| Crystal | Symmetry | Case | Theory | Remark | Result |
|---|---|---|---|---|---|
| (100) tetragonal Ag$_{2}$ZnSiSe$_{4}$ surface | No. 82 | 6.0-Å-thick slab | DFT (PBE) | - | mean distance to the nearest neighbour 2.357 Å; distance between the film's outermost nuclei 6.275 Å; shortest distance between two atoms 2.214 Å |
| KCu3S2 | C2/m | (100) surface, 13.2 Å film | DFT (PBEsol) | - | mean distance to the nearest neighbour 2.345 Å; distance between the film's outermost nuclei 12.56 Å; shortest distance between two atoms 2.109 Å |
| (11$\bar{2}$0) trigonal AuYS$_{2}$ surface | No. 156 | 6.6-Å-thick slab | DFT (PBE) | doubtful: the cells may differ in a second way, such as a distortion that only some of them made, so their differences needn't come from the stated change | mean distance to the nearest neighbour 2.488 Å; shortest distance between two atoms 2.398 Å |
| (100) orthorhombic TiAsTe surface | No. 71 | 5.3-Å-thick slab | DFT (PBEsol) | - | mean distance to the nearest neighbour 2.613 Å; distance between the film's outermost nuclei 4.500 Å; shortest distance between two atoms 2.438 Å |
| trigonal Te | P3121 | (0001) surface, 13.9 Å film | DFT (PBE) | - | mean distance to the nearest neighbour 2.808 Å; distance between the film's outermost nuclei 11.11 Å; shortest distance between two atoms 2.731 Å |
| PdAg3 | I4/mmm | (100) surface, 6.2 Å film | DFT (PBE) | - | mean distance to the nearest neighbour 2.839 Å; distance between the film's outermost nuclei 4.111 Å; shortest distance between two atoms 2.813 Å |
| (11$\bar{2}$0) trigonal ScGaAlN$_{3}$ surface | No. 156 | 4.8-Å-thick slab | DFT (PBEsol) | - | mean distance to the nearest neighbour 1.882 Å; distance between the film's outermost nuclei 3.486 Å; shortest distance between two atoms 1.803 Å |
| ytterbium telluride (YbTe) | - | (001)-oriented slab, around 12 angstroms thick, outermost ytterbium swapped out for zinc | DFT (PBEsol) | - | mean distance to the nearest neighbour 2.933 Å; height between the outermost atoms 9.377 Å; distance from a replaced site to the nearest atom of the rest of the film 2.860 Å |
| orthorhombic MnTiS$_{2}$Br$_{2}$ | No. 25 | 2D sheet, 1-layer | rev-vdW-DF2 | - | mean distance to the nearest neighbour 2.476 Å; height between the outermost atoms 5.579 Å; lattice constant a 3.539 Å; lattice constant b 4.876 Å |
| Al5PAs3Sb | Imm2 | (010) surface, 4.1 Å film | DFT (PBE) | - | mean distance to the nearest neighbour 2.414 Å; distance between the film's outermost nuclei 3.518 Å; shortest distance between two atoms 2.300 Å |
| monoclinic yttrium scandate (YScO$_{3}$) | No. 11 | (010)-oriented surface, 5.6-Å-thick slab | r2SCAN meta-GGA | - | mean distance to the nearest neighbour 2.070 Å; distance between the film's outermost nuclei 4.112 Å; shortest distance between two atoms 1.952 Å |
| (110) tetragonal Ta$_{2}$VC$_{3}$ surface | No. 139 | 4.4-Å-thick slab | DFT (PBEsol) | - | mean distance to the nearest neighbour 2.081 Å; distance between the film's outermost nuclei 2.213 Å; shortest distance between two atoms 2.010 Å |
| (001) orthorhombic AuCuSn$_{2}$ surface | No. 58 | 8.7-Å-thick slab | DFT (PBE) | - | mean distance to the nearest neighbour 2.707 Å; distance between the film's outermost nuclei 6.662 Å; shortest distance between two atoms 2.661 Å |
| CoNiSi4 | P4/nmm | (100) surface, 7.5 Å film | DFT (PBEsol) | - | mean distance to the nearest neighbour 2.299 Å; distance between the film's outermost nuclei 5.801 Å; shortest distance between two atoms 2.256 Å |
| BPC$_{2}$ | - | (110)-oriented slab, ~11 Å thick ({112} of the parent tetragonal lattice), outermost B replaced by Ga | DFT (PBEsol) | - | mean distance to the nearest neighbour 1.679 Å; height between the outermost atoms 12.41 Å; distance from a replaced site to the nearest atom of the rest of the film 2.212 Å |
| (010) Pt2Mo-type VNi$_{2}$ surface | No. 71 | 3.6-Å-thick slab | DFT (PBE) | - | mean distance to the nearest neighbour 2.424 Å; distance between the film's outermost nuclei 1.788 Å; shortest distance between two atoms 2.424 Å |
| (001) orthorhombic NbV$_{2}$Si$_{6}$ surface | No. 21 | 19.2-Å-thick slab | DFT (PBEsol) | - | mean distance to the nearest neighbour 2.484 Å; distance between the film's outermost nuclei 17.28 Å; shortest distance between two atoms 2.424 Å |
| (110) tetragonal TiCrN$_{2}$ surface | No. 123 | 8.3-Å-thick slab | DFT (PBEsol) | - | mean distance to the nearest neighbour 2.015 Å; distance between the film's outermost nuclei 6.322 Å; shortest distance between two atoms 1.941 Å |
| rock-salt MgS | Fm-3m | (001) surface, 12.9 Å film | DFT (PBEsol) | - | mean distance to the nearest neighbour 2.551 Å; distance between the film's outermost nuclei 10.51 Å; shortest distance between two atoms 2.495 Å |
| CoNi$_{2}$ | - | (0001)-oriented slab, ~12 Å thick ({111} of the parent cubic lattice), outermost Ni replaced by Ru | DFT (PBEsol) | - | mean distance to the nearest neighbour 2.447 Å; height between the outermost atoms 10.16 Å; distance from a replaced site to the nearest atom of the rest of the film 2.513 Å |
| (110) orthorhombic TiTaSi$_{4}$ surface | No. 22 | 4.1-Å-thick slab | r2SCAN meta-GGA | - | mean distance to the nearest neighbour 2.496 Å; distance between the film's outermost nuclei 2.320 Å; shortest distance between two atoms 2.452 Å |
| (11$\bar{2}$0) trigonal GaAlPAs surface | No. 156 | 5.9-Å-thick slab | r2SCAN meta-GGA | - | mean distance to the nearest neighbour 2.364 Å; distance between the film's outermost nuclei 4.453 Å; shortest distance between two atoms 2.294 Å |
| (101) gamma-titanium aluminide surface | No. 123 | 11.5-Å-thick slab | r2SCAN meta-GGA | - | mean distance to the nearest neighbour 2.779 Å; distance between the film's outermost nuclei 9.340 Å; shortest distance between two atoms 2.749 Å |
| Ni$_{3}$Ga | - | (111)-oriented slab, around 8 angstroms thick, outermost gallium swapped out for aluminum | DFT (PBEsol) | - | mean distance to the nearest neighbour 2.454 Å; height between the outermost atoms 6.222 Å; distance from a replaced site to the nearest atom of the rest of the film 2.498 Å |
| Li3AgCl3Br | I4mm | (100) surface, 12.9 Å film | DFT (PBE) | - | mean distance to the nearest neighbour 2.479 Å; distance between the film's outermost nuclei 10.57 Å; shortest distance between two atoms 2.330 Å |
| hexagonal zirconium nitride (ZrN) | No. 194 | (10$\bar{1}$0)-oriented surface, 8.3-Å-thick slab | DFT (PBE) | - | mean distance to the nearest neighbour 2.243 Å; distance between the film's outermost nuclei 6.915 Å; shortest distance between two atoms 2.206 Å |
| monoclinic BiSb$_{3}$Se$_{2}$Te$_{4}$ | No. 8 | 2D sheet, 1-layer | PBE+D3(BJ) | - | mean distance to the nearest neighbour 2.981 Å; height between the outermost atoms 7.152 Å; lattice constant a 4.188 Å; lattice constant b 7.267 Å |
| Cu2TlSe2 | I4/mmm | (100) surface, 7.6 Å film | DFT (PBEsol) | - | mean distance to the nearest neighbour 2.519 Å; distance between the film's outermost nuclei 6.155 Å; shortest distance between two atoms 2.297 Å |
| orthorhombic lead metastannate (PbSnO$_{3}$) | No. 63 | (110)-oriented surface, 6.2-Å-thick slab | r2SCAN meta-GGA | - | mean distance to the nearest neighbour 2.073 Å; distance between the film's outermost nuclei 4.787 Å; shortest distance between two atoms 1.955 Å |
| orthorhombic SrSnO3 | Pnma | (001) surface, 5.8 Å film | DFT (PBE) | - | mean distance to the nearest neighbour 2.090 Å; distance between the film's outermost nuclei 4.911 Å; shortest distance between two atoms 1.957 Å |
| Ga2SeS | P-3m1 | sheet, 2 layers | PBE+D3(BJ) | - | mean distance to the nearest neighbour 2.410 Å; height between the outermost atoms 12.64 Å; mean spacing of the layers 7.999 Å |
| orthorhombic carbon (C) | No. 69 | 2D sheet, 3-layer | rev-vdW-DF2 | - | mean distance to the nearest neighbour 1.425 Å; height between the outermost atoms 6.767 Å; mean spacing of the layers 3.384 Å |